First-principles data

| crystal | system | method | remark | electron affinity [eV] |
|---|---|---|---|---|
| PtSe2 | sheet, two layers, turned 180°, Se over a deeper Se | LDA | doubtful | 4.71 |
| GaS | sheet | PBE+D3(BJ) | - | 3.69 |
| MoS2 | two-dimensional crystal, 180°-twisted bilayer with S in the hollow position | MS2 | - | 4.35 |
| Bi2Te2S | two-dimensional crystal, 180°-twisted bilayer, Te-on-Te stacking | rVV10 | - | 4.64 |
| BiSbTe3 | two-dimensional crystal | HSEsol | doubtful | 4.26 |
| BiSbSeTe2 | sheet, two layers, turned 180°, Te over Sb | LDA | doubtful | 4.75 |
| CdCl2 | sheet, two layers, parallel, Cl over Cl | PBE+D3(BJ) | - | 4.17 |
| Ga2SeS | two-dimensional crystal, bilayer, parallel stacking, S over Se | r²SCAN+D3(BJ) | doubtful | 3.57 |
| Zn2AsBr | sheet, two layers, turned 180°, Br over Br | HSEsol | - | 4.18 |
| ScBiSe2Te | two-dimensional crystal, bilayer, parallel stacking, Te over Se | PBE+D3(BJ) | doubtful | 3.93 |
| InS | sheet | HSE06@PBE | - | 4.26 |
| PbBr2 | two-dimensional crystal | rev-vdW-DF2 | - | 4.40 |